First-principles data

Cd4HgTe5 (space group Imm2); DFT (PBEsol); effective mass of electrons 0.03 m₀
orthorhombic BaMgS2 (space group Cmcm); DFT (r2SCAN); formation energy -2.04 eV/atom
monoclinic CoFCl (space group P2_1/m); BEEF-vdW; formation energy -1.26 eV/atom
Ag3Tl2BiO6 (space group C2/m); mBEEF; cell volume per atom 17.2 Å3/atom